Simulation summary

crystal  space group  functional  mean electron effective mass [m_e]
C7H5Br2O2Re  P21/m  r2SCAN+rVV10  1.70
V2OF4  C2/c  r2SCAN+U  19.00
RbVI3  P63cm  r2SCAN+U+rVV10  17.00
CsCu2Sc3Se6  C2/m  r2SCAN meta-GGA  0.83